{"compound": "monolayer ZrOI₂ in the NbOI₂ structure", "system": "relaxed from a polar start", "method": "DFT (r2SCAN)", "remark": "not checked against measurements; it has no polar well", "lattice parameter along the M–O–M chain direction [Å]": 3.987, "lattice constant along the halogen-bridged axis [Å]": 8.321, "distance between the top and bottom atomic planes [Å]": 4.18, "metal dimerization, long minus short metal-metal distance across the halogen bridges [Å]": 0.001}
{"compound": "monolayer HfOBr₂ in the NbOI₂ structure", "system": "relaxed from a polar start", "method": "DFT (r2SCAN)", "remark": "not checked against measurements; it has no polar well", "lattice parameter along the M–O–M chain direction [Å]": 3.937, "lattice constant along the halogen-bridged axis [Å]": 7.723, "distance between the top and bottom atomic planes [Å]": 3.77, "metal dimerization, long minus short metal-metal distance across the halogen bridges [Å]": 0.000}